crystal	symmetry	system	functional	remark	overall reaction energy, normalised to the number of atoms removed [eV]
AlF3(s)	R-3c	etch reaction AlF3(s) + CH4(g) → AlF2(CH3)(g) + HF(g)	HSE06-D3(BJ)//r2SCAN+rVV10	only r2SCAN+rVV10 has a lab check's verdict	4.77